amorphous MoO$_3$, OH coverage 4.1 nm⁻² (native MoOx model), reaction O-H* + MoCl5 → O-MoCl4* + HCl at a full inhibitor layer of 3-hexyne (bound by hexyne + H* → C6H11*; 2.7 per nm²), less one molecule per cell,, supercell area of 1.46 nm² / r2SCAN+rVV10 (remark: not checked against measurements; from a constrained structure, not a true saddle; one patch of a glass that a learned potential made; the constraint may raise the top; the products lie above the transition state) / transition-state level, with the zero of energy at the separated reactants -0.48 eV / transition-state energy difference between the inhibited and uninhibited surfaces (inhibited − uninhibited, each at its best site) -0.19 eV
SiOCH model surface of methylated a-SiO$_2$ (2.8 Si-CH$_3$/nm², 1.4 OH/nm²), reaction [CHO2]* + Ru(EtCp)2 → EtCp* + [CHO2]Ru(EtCp) (Ru(EtCp)2 = bis(ethylcyclopentadienyl)ruthenium) at a full inhibitor layer of HCOOH (bound by HCOOH + OH* → CHO2* + H2O; 1.4 per nm²), supercell area of 1.45 nm² / HSE06-D3(BJ)//r2SCAN+rVV10 (remark: not checked against measurements; from a constrained structure, not a true saddle; one patch of a glass that a learned potential made; the slab may have a lower form) / transition-state level, with the zero of energy at the separated reactants 2.90 eV / activation barrier from the adsorbed state 3.68 eV